Calculated properties

compound; space group; functional; result
intermetallic Sc3RhIn3Sn2; P-62m; DFT (r2SCAN); "plasma frequency ωp 2.87 eV; vF,rms 4.55 ×10⁵ m/s; resistivity–mean free path product (ρλ) 27.9 ×10⁻¹⁶ Ω m²; minimum plasma frequency 2.81 eV; maximum plasma energy ħω_p 2.90 eV; product of resistivity and electron mean free path along the most favourable axis 26.1 ×10⁻¹⁶ Ω m²"
Cs2AuCl; Cmcm; r²SCAN+rVV10; average electron effective mass 0.73 mₑ
intermetallic ScCoIn5; P4/mmm; DFT (r2SCAN); "shear modulus 38.1 GPa; Young's modulus 98.7 GPa; Poisson's ratio ν 0.30; mass density 7.68 g/cc; bulk modulus 80.6 GPa; AU 0.09"
Pt2RhAl; Cmmm; DFT (r2SCAN); V/N 14.4 Å³/atom
FrPaF6; R-3; DFT (r2SCAN); "energy above hull (E_hull) 0.0 meV per atom; mass density 5.80 g/cc; formation energy E_f calculated with spin–orbit coupling (SOC) -3.862 eV/atom"
C18H17F3N2; P-1; hybrid DFT (HSE06); computed band gap 3.71 eV
intermetallic Ba5Rh2; C2/c; DFT (r2SCAN); "plasma frequency ωp 1.69 eV; vF,rms 2.49 ×10⁵ m/s; resistivity–mean free path product (ρλ) 45.3 ×10⁻¹⁶ Ω m²; minimum plasma frequency 1.46 eV; maximum plasma energy ħω_p 1.99 eV; product of resistivity and electron mean free path along the most favourable axis 33.7 ×10⁻¹⁶ Ω m²"
cobalt rhodium selenide CoRhSe4; P2/m; r²SCAN+rVV10; "imaginary part of the interband dielectric function at 3 eV 13; imaginary part of the interband dielectric function at 5 eV 6.3"